First-principles data

crystal & system & method & remark & transition level above valence band of amorphous InGaZnO4 (-1/-2) [eV] \\
\hline
Zn on Si's site near the interface of amorphous SiO2 on amorphous InGaZnO4 & 2.3 Å into the amorphous SiO2 from interface 1, at a site bonded to 4 O & r²SCAN & one site in one model; one charge is only metastable; the same calculation in HSE06 missed its lab check & 1.76 \\